We ran LAK on r2SCAN geometries on an H atom (of a hydroxyl; nearest O at 0.967 and 2.52 Å; its O has In at 2.18 Å (which has 6 O), In at 2.25 Å (6 O)) at interstitial H (charge +1; as a hydroxyl; nearest metals In at 2.7 Å, In at 2.8 Å, In at 3.0 Å, Ga at 3.2 Å and Ga at 3.3 Å) in amorphous InGaZnO₄ with a low mass density of 5.53 g cm⁻³ (remark: such values missed their lab check, which had only other elements; a learned potential made the glass; includes a lasting rearrangement of the glass) and found that its ²H quadrupole coupling C_Q (eQV_zz/h) is 0.304 MHz and its asymmetry ηQ of the quadrupole coupling tensor is 0.02.